{"compound": "tetragonal YFe2Ga2C", "space_group": "P4/mmm", "system": "-1.5% equibiaxial strain in (001)", "method": "PET-OMat-S (machine-learned potential)", "energy relative to the unstrained cell [meV/atom]": 6.750, "mean in-plane stress, positive in tension [GPa]": -5.481}
{"compound": "tetragonal YAgZnAl2", "space_group": "I4mm", "system": "using the YCuZnAl2 cell parameters", "method": "MACE-MPA-0 (machine-learned potential)", "lowest optical phonon at the zone centre (negative if imaginary) [cm⁻¹]": 96.52}
{"compound": "Sr2Li2SiGe", "space_group": "P4mm", "method": "MACE-MPA-0 (machine-learned potential)", "volume [Å³/atom]": 24.7}
{"compound": "monoclinic Ca4Si2Se7S", "space_group": "Pm", "system": "+1.6% equibiaxial strain in (100)", "method": "r2SCAN", "longest distance from Se to its first shell of neighbours [Å]": 2.293, "strain normal to the (100) plane [%]": -1.040}
{"compound": "orthorhombic TaRu3RhAl3", "space_group": "Amm2", "method": "BLYP", "formation energy [eV/atom]": -0.78}
{"compound": "TaTiCN", "space_group": "Pmm2", "method": "r2SCAN-L", "volume [Å³/atom]": 10.8}
{"compound": "orthorhombic Cu2CdPbS2Se2", "space_group": "Fmm2", "system": "using the Cu2CdVS2Se2 cell parameters", "method": "HSE06", "remark": "doubtful", "calculated smallest direct gap [eV]": 0.344}
{"compound": "monoclinic Sr4O2SBr2", "space_group": "C2/m", "method": "PBEsol", "static dielectric constant": 12.3}